First-principles data

| crystal | space group | system | functional | remark | result |
|---|---|---|---|---|---|
| one Ni atom on free-standing monolayer 1H-MoTe2 with one Te vacancy in the upper face | - | where it lands from below | r²SCAN+rVV10 | - | Bader partial charge of nickel -0.27 e; m_Hirshfeld(Ni) 0.00 μB; total spin magnetic moment 0 μB; minimum Ni–Mo separation 2.35 Å; minimum Ni–Te separation 2.47 Å |
| clean NiSi(010) (Pnma setting, b the shortest axis) | - | etch step SF6(g) → 2 F (each on 1 Si) + SF4 (on 1 Ni), where the SF4 is held only through its F, with no bond from its S to the surface (SF6 breaking its S-F bond), periodic surface cell, 1.13 nm² in area | r²SCAN+rVV10 | not checked against measurements; the surface is metastable, as it has a lower form | adsorption energy before reaction (negative if bound) -0.26 eV; ΔE_rxn (separated reactants → product) -5.11 eV |
| periclase (MgO) | - | indium–vacancy defect pair (In_{Mg}–V_{Mg}), at the global minimum of its migration energy profile | HSE06 | a rival form or path lies close; not checked against measurements | lowest eigenvalue of the elastic dipole tensor in charge state -1, with the Fermi level at the VBM (positive for lattice expansion) 7.5 eV; middle principal elastic dipole moment at charge -1, Fermi level at VBM (sign convention: positive expands the crystal) 9.5 eV; maximum eigenvalue of the elastic dipole tensor Pij for q = -1 and EF = E_VBM (positive = expansive) 9.5 eV |
| polar orthorhombic (Pca21) HfO2 with Al on 3.12% of the cation sites, Gd on 3.12% of the cation sites and compensating vacancies on 1.56% of the O sites | - | stress-free, one quasi-random Hf30AlGdO63 cell, uniform polarization reversal with the polar and spacer layers swapping roles | HSE06 on r²SCAN+rVV10 geometries | not checked against measurements; may be too low, as this method's own top may lie elsewhere; another path to the same state is lower | polarisation switching barrier 42.5 meV per formula unit |
| gas-phase dissociative electron attachment e⁻ + MgH(OiPr) → Mg(OiPr)⁻ + H | - | - | ωB97M-V//ωB97X-D3(BJ) | not checked against measurements | minimum energy thermochemically required for the reaction at 0 K 1.78 eV |
| CHCHC/Al3Sc(111) with mixed Al/Sc termination | - | - | rev-vdW-DF2 | - | sum of net atomic Bader charges over the adsorbate -2.60 e; ΔΦ_ads at an area of 1.16 nm² per adsorbate -0.03 eV; maximum harmonic vibrational wavenumber of the adsorbate 2974 cm^-1 |
| gas-phase reaction C6H5NH2 + Si(OCH3)(OSiH3)3 → CH3OH + Si(OSiH3)3(NHC6H5) | - | second reactant: a molecular model of a methoxy group; surface modeled: silica | ωB97X-D3(BJ) | - | entropy of activation at 298 K with respect to the free reactants (singlet channel, 1 bar standard state) -254.1 J/(mol K); zero-point energy correction to the activation enthalpy from separated reactants (singlet pathway) 12.6 kJ/mol |
| Pca2_1 ZrO2:Ca with 3.12% Ca on the cation sublattice and 1.56% compensating plus 1.56% uncompensated V_O on the O sublattice | - | mechanically free, single Zr31CaO62 SQS, monodomain, long axis as 1, polarization as 3, sign of P taken from the fluorite reference | HSE06 | not checked against measurements | 33 component of the piezoelectric strain tensor d -1.7 pm/V; 31 component of the piezoelectric strain tensor d -2.6 pm/V; 32 component of the piezoelectric strain tensor d -2.6 pm/V; 15 component of the piezoelectric strain tensor d -2.9 pm/V; 24 component of the piezoelectric strain tensor d 7.9 pm/V; d33,f of a substrate-clamped film along the c axis -3.25 pm/V |
| a bilayer of α-In2Se3 (fourfold side down) on α-In2Se3 (fourfold side up) in AcBbA BcCaB stacking | - | sites lettered from the bottom, anions in capitals | r²SCAN+rVV10 | not checked against measurements; a layer's own planes slip at some shifts, so it may keep its form only by symmetry | interlayer separation measured between the facing planes of atoms 3.130 Å; Δφ (electrostatic potential in vacuum, above minus below) -0.7 mV; rigid-layer shear (C) mode frequency 11.9 cm^-1; interlayer breathing mode frequency in the rigid-layer approximation 21.1 cm^-1; average electrostatic potential at the top-layer atoms relative to the bottom-layer atoms -1.3 mV; sheet density of electrons donated by the lower layer to the upper layer 0.34 ×10¹² cm⁻² |
| Al_i in amorphous TeO2 | - | net charge +1, Fermi energy at midgap, cell average over ground-state sites | r2SCAN | not checked against measurements; a learned potential made the glass | solution energy relative to bulk Al -4.92 eV; E_sol (ref. free Al atom) -8.51 eV |
| gas-phase reaction Ti(OEt)4 + HF → TiF(OEt)3 + EtOH | - | - | PBE0-D3(BJ) | - | magnitude of the imaginary vibrational frequency at the first-order saddle point 403 cm^-1; TS F-H bond distance (cleaving bond) 1.126 Å; TS Ti-O bond distance (cleaving bond) 1.971 Å; RTS(O-H) for bond formation 1.209 Å; RTS(Ti-F) for bond formation 2.257 Å |
| amorphous oxide of In and Zn in the atomic ratio 5:1 | - | In atom (bonded to 6 O; to 5 O without the defect; 3.30 Å from the defect) at an O vacancy holding one H (charge +1; as H on metal; the missing O was bonded to 3 In and 1 Zn; nearest metals In at 2.0 Å, Zn at 2.5 Å, In at 2.6 Å, In at 2.8 Å and In at 3.0 Å) | LAK on r²SCAN geometries | such values missed their lab check, which had only other elements; a learned potential made the glass; the sign means little, as η is near 1 | ¹¹⁵In NMR quadrupolar coupling parameter C_Q 229 MHz |
| the gas-phase dissociation CH2OMe⁻ (rearranged) → HCHO + CH3⁻ | - | parent molecule: methoxymethyl radical | ωB97M-V//ωB97X-D3(BJ) | not checked against measurements | dissociation energy D_0 2.10 eV |
| ZrO2 with an amorphous structure | - | one Ne atom, deepest energy well in a single cell, centered 2.32 Å from the closest atom of the undisturbed matrix, with a closest contact of 2.48 Å between Ne and O | PBE0-D3(BJ) on r²SCAN+rVV10 geometries | not checked against measurements; a learned potential made the glass | binding energy of the dissolved species in the host (free gas as zero, negative if bound) 0.39 eV |
| Si0.5Ge0.5(100)(2×1) with one H per dimer atom | - | etch step Cl2(g) → Cl (on a further Si) + Cl (on a further Si), with the surface's Ge-Si and Ge-Si parted (the first reaction of Cl2 near the Ge-Ge back bond of (*Ge)2(*SiH)GeH), periodic surface cell, 1.22 nm² in area | transition-state theory on HSE06-D3(BJ)//r²SCAN+rVV10 | r2SCAN+rVV10 missed its lab check on barriers; a lower path may exist; another bond may react more easily; one random arrangement of the alloy; the path was followed in a higher electronic state | log10 of the reaction rate per free site (s⁻¹) from the gas at 1 Torr and 25 °C -2.4; log10 of the reaction rate per free site (s⁻¹) from the gas at 1 Torr and 250 °C -0.2; log10 of the reaction rate per free site (s⁻¹) from the gas at 1 Torr and 600 °C 1.1; log10 of the surface reaction rate constant in s⁻¹ at 25 °C, from the adsorbed state 2.5; log10 of the surface reaction rate constant in s⁻¹ at 250 °C, from the adsorbed state 6.7; log10 of the surface reaction rate constant in s⁻¹ at 600 °C, from the adsorbed state 8.9 |
| hexagonal La2O3 | P-3m1 | tin on the lanthanum site (Sn_{La}), ground-state structure at each charge state q | r2SCAN | not checked against measurements | lowest eigenvalue of the elastic dipole tensor in charge state -1, with the Fermi level at the VBM (positive for lattice expansion) 0.1 eV; middle principal elastic dipole moment at charge -1, Fermi level at VBM (sign convention: positive expands the crystal) 2.8 eV; maximum eigenvalue of the elastic dipole tensor Pij for q = -1 and EF = E_VBM (positive = expansive) 2.8 eV |